DFT results

ordered In₀.₈Ga₀.₂P [I4̄m2, no. 119] | PBE | formation enthalpy -0.26 eV atom⁻¹